DFT-PBEsol run on Cd8S5Se3 (space group P3m1) finished: calculated band gap = 0.59 eV
DFT-PBEsol run on rhombohedral Co₂Ni₃Si₁₀ (space group R3̄m, #166) finished: heat of formation = -0.53 eV atom⁻¹